Calculations on an O atom (bonded to C) of intact adsorbed Co(CO)3(NO) on hydroxyl-covered monoclinic HfO2(-111) with OH densities of 2.3 nm⁻² (terminal) and 2.3 nm⁻² (bridging) (coverage 0.76 per nm²) with PBEsol ΔSCF on r2SCAN+rVV10 geometries (remark: its lab check passed, but had no case like this; a bond of the surface opens) yield an O 1s core ionization energy (relative to the vacuum level of the surface with no adsorbate, calibrated using one experimental peak) of 538.27 eV and an O 1s binding energy shift relative to the substrate peak of 2.92 eV.
Calculations on a surface O atom (bonded to Si, and to Si of the adsorbate; 0.1 Å above the adsorbate-free surface's top heavy atom) beside the adsorbed product of the step O-SiHCl2* + NH3 → O-SiHCl(NH2)* + HCl (earlier: SiHCl3 binds at O-H and loses Cl as HCl) on α-cristobalite SiO2(101) with 4.9 single silanols per nm² (coverage 0.61 per nm²) with r2SCAN ΔSCF on r2SCAN+rVV10 geometries (remark: its lab check passed, but had no case like this; the product may have lower forms) yield an O 1s core ionization energy (relative to the vacuum level of the surface with no adsorbate, calibrated using one experimental peak) of 538.25 eV, an O 1s binding energy shift relative to the substrate peak of 0.28 eV, an O 1s initial-state shift vs. the substrate line of 0.20 eV and a final-state (screening) contribution to the O 1s binding energy shift from the substrate line of 0.08 eV.